At the r2SCAN meta-GGA level, β-gallium oxide (space group #12) shows a bulk modulus of 184 GPa. In experiments on it, the bulk modulus is 185 GPa (β, single crystal).
According to DFT (PBEsol), tetragonal TiCrRu₆ (space group #123) has a bulk modulus of 290 GPa.
At the SevenNet-l3i5 (machine-learned potential) level, rhombohedral Li₂InBiCl₆ (space group #148) shows a bulk modulus of 15 GPa.
At the MACE-MPA-0 (machine-learned potential) level, AgScZr2 (space group P4mm) shows a bulk modulus of 79 GPa.
At the PET-OMAD-S (machine-learned potential) level, rhombohedral LaRhSi₂ (space group #166) shows a bulk modulus of 116 GPa.
According to PET-OMAD-S (machine-learned potential), monoclinic Sr₂Ca₂Zn₂P₂BiSb (space group #8) has a bulk modulus of 41 GPa.
At the DFT (PBEsol) level, trigonal KNaZn₂P₂ (space group #164) shows a bulk modulus of 43 GPa.
At the r2SCAN meta-GGA level, tetragonal Sc₄Zr₂Bi₂ON (space group #139) shows a bulk modulus of 111 GPa.
According to PET-OMAD-S (machine-learned potential), tetragonal ordered Sr₀.₅Ca₁.₅Zn (space group #123) has a bulk modulus of 24 GPa.
At the PET-OMAD-S+D3(BJ) (machine-learned potential) level, rhombohedral CdHgMg₅S₇ (space group #160) shows a bulk modulus of 61 GPa.
At the MACE-MPA-0 (machine-learned potential) level, Hf3ZrN (space group Pm-3m) shows a bulk modulus of 144 GPa.
At the MACE-MPA-0 (machine-learned potential) level, tetragonal IrPd₃Al₄ (space group #123) shows a bulk modulus of 170 GPa.
At the PET-OMAD-S (machine-learned potential) level, cubic Zr₄BN₃ (space group #221) shows a bulk modulus of 216 GPa.
At the MACE-MPA-0 (machine-learned potential) level, cubic Cs₆OTe₂ (space group #225) shows a bulk modulus of 13 GPa.
According to PET-OMAD-S (machine-learned potential), NaCl-type lithium bromide has a bulk modulus of 30 GPa. In experiments on it, the bulk modulus is 23.52 GPa (NaCl structure, ultrasonic).
At the DFT (PBEsol) level, tetragonal SnPbTe₂ (space group #123) shows a bulk modulus of 47 GPa.
At the HSE06 hybrid DFT level, Ba2CaAu (space group P4/mmm) shows a bulk modulus of 19 GPa.
At the PET-OMat-S+D3(BJ) (machine-learned potential) level, NaAu3ZrSe4 (space group P-43m) shows a bulk modulus of 43 GPa.
According to MACE-MPA-0 (machine-learned potential), rhombohedral Au₂AgZn (space group #166) has a bulk modulus of 100 GPa.
At the r2SCAN meta-GGA level, Rh (space group Fm-3m) shows a bulk modulus of 283 GPa. In the lab, it shows a bulk modulus of 276 GPa (fcc, 298 K, annealed).
At the MACE-MPA-0 (machine-learned potential) level, trigonal Cs₂Sn₂PSb (space group #156) shows a bulk modulus of 20 GPa.
According to r2SCAN meta-GGA, monoclinic Na₂AgAuF₄ (space group #6) has a bulk modulus of 61 GPa.
At the DFT (PBEsol) level, trigonal TiNb₂Al₉ (space group #164) shows a bulk modulus of 124 GPa.
At the DFT (PBEsol) level, trigonal RuCuNiAl₃ (space group #156) shows a bulk modulus of 172 GPa.
At the DFT-LDA level, monoclinic In₃GaSe₂S₂ (space group #8) shows a bulk modulus of 37 GPa.
At the DFT (PBEsol) level, orthorhombic Cu₃MoN₄ (space group #31) shows a bulk modulus of 156 GPa.
At the GFN1-xTB (tight binding) level, tetragonal Ga₅NAs₄ (space group #119) shows a bulk modulus of 62 GPa.
According to PET-OMAD-S (machine-learned potential), cubic ScRhCuAl (space group #216) has a bulk modulus of 136 GPa.
According to HSE06 hybrid DFT, orthorhombic V₂Ni (space group #69) has a bulk modulus of 218 GPa.
At the MACE-MPA-0 (machine-learned potential) level, ZrNi2Ge (space group P63/mmc) shows a bulk modulus of 169 GPa.
According to HSE06 hybrid DFT, orthorhombic cadmium metaborate (space group #66) has a bulk modulus of 130 GPa.
At the MACE-MPA-0 (machine-learned potential) level, orthorhombic Ta₂Nb₂CN₃ (space group #38) shows a bulk modulus of 352 GPa.